First-principles data

Within r²SCAN, one impact of a neutral 50 eV Xe atom on chlorine-terminated silicon (100) in the 2×1 reconstruction (one Cl at each end of every dimer) (vertical incidence, aimed 0.1 Å from the highest Si, line passing 0.75 Å from an Cl at z = +1.9 Å and 0.10 Å from an Si at z = 0 (z up from the top), slab 0 K) (remark: not checked against measurements; a longer run might end differently; not converged with the k-mesh; one trajectory, not a mean) is found to have a lasting energy change (of the relaxed slab and whatever left it, at rest, over the untouched slab and the free projectile) of 7.98 eV.